compound  system  method  remark  mean E_seg per solute atom (vs. most stable site in bulk TiSi2, negative = bound) [eV]
H at the asymmetric 82° grain boundary (-1 3 -2)/(-1 0 1) in C54 TiSi2  lowest arrangement found, 4.97 solute atoms per nm², with a the shortest axis and c the longest  RPBE  not checked against measurements  -0.35